DFT results

LiH$_4$PCO$_3$ in P2$_1$/c, uniaxial strain ε = -2.4% along [010]
functional: r²SCANh
calculated band gap E$_g$: 7.43 eV